Calculated properties

| compound | symmetry | method | O p-orbital weight at the Fermi level EF [%] |
|---|---|---|---|
| Rb3Ag2Cu2O8 | P-1, No. 2 | r²SCAN | 75 |
| HgPdO3 | Cmmm, No. 65 | r²SCAN | 58 |
| Ag3Pd3O8 | R-3m, No. 166 | r²SCAN | 76 |
| PdO2 | P42/mnm | r²SCAN | 56 |
| Ra2AgO4 | I4/mmm, No. 139 | r²SCAN | 71 |